DFT results

Task: estimate the DFT-HSE06 result for monoclinic C10H10F2N2O4 [P2_1].
Answer: computed smallest valence-to-conduction band separation at the same k-point 4.96 eV and computed band gap with SOC 4.91 eV

Task: estimate the r2SCAN+rVV10 result for Cr2SeSBr2 [Pmm2].
Answer: computed smallest valence-to-conduction band separation at the same k-point 0.74 eV

Task: estimate the r2SCAN+U+rVV10 result for triclinic BaMnSn2Br8 [P-1].
Answer: computed smallest valence-to-conduction band separation at the same k-point 3.24 eV and computed band gap with SOC 3.09 eV

Task: estimate the DFT-HSE06 result for triclinic InI2Br [P1].
Answer: computed smallest valence-to-conduction band separation at the same k-point 2.74 eV, computed band gap with SOC 2.29 eV and computed minimum direct band gap with spin-orbit coupling 2.41 eV

Task: estimate the DFT-HSE06 result for Na2CrSbTe4 [P2/m].
Answer: computed smallest valence-to-conduction band separation at the same k-point 0.40 eV

Task: estimate the DFT-HSE06 result for K2HfCl6 [P21/c].
Answer: computed smallest valence-to-conduction band separation at the same k-point 5.59 eV, computed band gap with SOC 5.53 eV and computed minimum direct band gap with spin-orbit coupling 5.53 eV

Q: What does DFT-HSE06 give for triclinic C8H6Br4 [P-1]?
A: The computed smallest valence-to-conduction band separation at the same k-point is 4.30 eV and the computed band gap with SOC is 4.20 eV.

Task: estimate the DFT-HSE06 result for ZnTiTeO6 [P-31c].
Answer: computed smallest valence-to-conduction band separation at the same k-point 4.22 eV, computed band gap with SOC 4.13 eV and computed minimum direct band gap with spin-orbit coupling 4.22 eV